α-cristobalite SiO2(101) with 4.9 single silanols per nm², reaction O-Sn(NMe2)3* + H2O → O-Sn(NMe2)2(OH)* + HNMe2 (co-reactant's ligand exchange; following O-H* + Sn(NMe2)4 → O-Sn(NMe2)3* + HNMe2; the grafted Sn is bonded to one O of the surface), 1.63 nm² cell by r2SCAN+rVV10 → Bader charge on the reacting Sn atom in the transition state 2.25 e, Bader charge on the reacting N atom in the transition state -1.21 e